Crystal; Symmetry; System; Functional; Result
HfZr2WO8; P-4m2; -; DFT (PBE); "near-Fermi-level density of states (DOS, window half-width ≈ 0.4 eV) 0.306 states/eV per atom; excess enthalpy over a mechanical mixture of P-4m2 Hf3WO8 and P-4m2 Zr3WO8 0.292 meV per atom"
InCo2TiN; P4/mmm; -; DFT (PBE); "near-Fermi-level density of states (DOS, window half-width ≈ 0.4 eV) 0.764 states/eV per atom; spin polarisation of the electronic states near the Fermi level -20.75 %; largest local magnetic moment (spin contribution) 1.139 Bohr magnetons"
Al3CuAg; P3m1; neutral antisite copper on the silver sublattice, 30-atom host supercell; r2SCAN meta-GGA; near-Fermi-level density of states (DOS, window half-width ≈ 0.4 eV) 0.262 states/eV per atom
TiTaNbC3; P3m1; neutral Ti-on-Nb antisite, 24-atom cell; revPBE; near-Fermi-level density of states (DOS, window half-width ≈ 0.4 eV) 0.317 states/eV per atom